PBEsol predicts that rhombohedral Ti$_2$V$_2$CrC$_5$ in R3m (remark: doubtful: the cell's symmetry or starting geometry may have kept it from a lower structure) has an average DOS within approximately ±0.4 eV of the Fermi level of 0.484 states/eV per atom, a largest local spin magnetic moment μ$_{spin}$ of 0.000 Bohr magnetons and a near-E$_F$ spin polarization of 0.81 %.

BEEF-vdW gives monoclinic Sc$_6$Ge$_2$PTe$_3$ in C2/m an average DOS within approximately ±0.4 eV of the Fermi level of 0.304 states/eV per atom.

optB88-vdW predicts that Si-site As (5-fold site) in tetragonal SrPdSi$_3$ in I4mm (1 out of 27) has an average DOS within approximately ±0.4 eV of the Fermi level of 0.324 states/eV per atom.

r²SCAN gives rhombohedral LaAg$_8$Te$_6$ in R$\bar{3}$ an average DOS within approximately ±0.4 eV of the Fermi level of 0.396 states/eV per atom.

PBEsol gives Ni-site Co in tetragonal Ti$_2$Ni$_2$Al in P4/mbm (1 out of 12) an average DOS within approximately ±0.4 eV of the Fermi level of 0.683 states/eV per atom.

r2SCAN+D3(BJ)-ATM predicts that a sheet of NbSn2S6 has an average DOS within approximately ±0.4 eV of the Fermi level of 0.228 states/eV per atom.

PBEsol gives tetragonal BaMg$_6$Sn$_2$ in P4/mmm an average DOS within approximately ±0.4 eV of the Fermi level of 0.341 states/eV per atom.

LDA predicts that neutral N in an interstitial position in trigonal Ag$_5$Cu$_4$ in P$\bar{3}$m1 (periodic cell with 36 atoms) has an average DOS within approximately ±0.4 eV of the Fermi level of 0.282 states/eV per atom.